Calculated properties

When Mn2FePtPd2 (#99) is calculated with DFT (PBEsol) (remark: not the ground state; doubtful: two programs disagree under PBEsol), the refractive index at 589 nm is 2.872.